First-principles data

When a complex of Li substituting for Zn and a Zn vacancy in zinc monoselenide (ZnSe) (net charge -1 e) is calculated with r²SCAN (remark: such values missed their lab check, which had only other elements), the initial-state Se 3d core-level shift ΔEB with respect to the perfect crystal for the atom at 1.7 Å from the defect centre is 0.37 eV, the average change in selenium 3d binding energy from its perfect-crystal value for 2 atoms 3.0 Å from the defect center (initial-state approximation) is -1.11 eV, the average change in selenium 3d binding energy from its perfect-crystal value for 2 atoms 3.2 Å from the defect center (initial-state approximation) is -0.89 eV, the average change in zinc 2p binding energy from its perfect-crystal value for 2 atoms 3.4 Å from the defect center (initial-state approximation) is -0.68 eV, the initial-state Se 3d core-level shift ΔEB with respect to the perfect crystal for the atom at 3.5 Å from the defect centre is 0.42 eV and the initial-state Se 3d core-level shift ΔEB with respect to the perfect crystal for the atom at 4.2 Å from the defect centre is -0.68 eV.